Simulation summary

Formula, Space group, System, Functional, Remark, Result
calcite-type iron borate(10-11), #167, "terminated by half a layer of Fe, with O beneath", r2SCAN+U, -, moment within spheres of topmost atoms (Fe) 3.68 μB
SeO2, P42/mbc, "O vacancy, site 8h at 0.06 0.83 0", r2SCAN+rVV10 with HSE06 band edges, "further charges may be stable; The perfect crystal gains by a distortion that a defect or a carrier set off in another calculation, so it is probably unstable at 0 K, and these numbers are for the undistorted form", unpaired electrons (charge +2) 0.00; unpaired electrons (charge +1) 1; unpaired electrons (charge 0) 0.00
scandium selenite, #176, "vacancy on the oxygen sublattice, 12i site at (0.17, 0.75, 0.58)", r2SCAN with HSE06 band edges, further charges may be stable, unpaired electrons (charge +2) 0.00; unpaired electrons (charge +1) 1; unpaired electrons (charge 0) 0.00
akimotoite (MgSiO3), R-3, Ni on Mg's site, r2SCAN with HSE06 band edges, -, unpaired electrons (charge +2) 0.00; unpaired electrons (charge +1) 1; unpaired electrons (charge 0) 2; unpaired electrons (charge -1) 1; unpaired electrons (charge -2) 0.00
PtPd3S4(121), #84, "S-terminated, with S and Pt beneath", r2SCAN meta-GGA, -, tensile surface stress averaged over directions 0.7 N/m
Ba3(VO)2(PO4)4, P-1, W on V's site, r2SCAN with HSE06 band edges, further charges may be stable, zero phonon line (hole capture at charge 0) 2.19 eV; relaxation energy (hole capture at charge 0) 0.78 eV; mean phonon energy (hole capture at charge 0) 100 meV; lower bound on the Huang Rhys factor (hole capture at charge 0) 7.8; classical barrier to nonradiative capture (hole capture at charge 0) 0.65 eV; emission peak if radiative (hole capture at charge 0) 1.42 eV
CaAl2Si2-type Cd2BaAs2, #164, antisite cadmium on the arsenic sublattice, r2SCAN+rVV10 with HSE06 band edges, further charges may be stable, transition level above valence band (+3/+2) 0.01 eV; transition level below conduction band (+3/+2) 0.97 eV; transition level above valence band (+2/+1) 0.26 eV; transition level below conduction band (+2/+1) 0.73 eV; transition level above valence band (+1/0) 0.49 eV; transition level below conduction band (+1/0) 0.49 eV
L21 TiRu2Si(111), -, "terminated by half a layer of Ti, with Ru beneath", r2SCAN meta-GGA, -, work function 3.3 eV